Calculated properties

| crystal | symmetry | case | theory | E_surf [J/m2] |
|---|---|---|---|---|
| Pd₂NiSn₄ | R3̄m, no. 166 | (101̄1) surface plane, 7.2 Å film | GGA-PBEsol | 0.87 |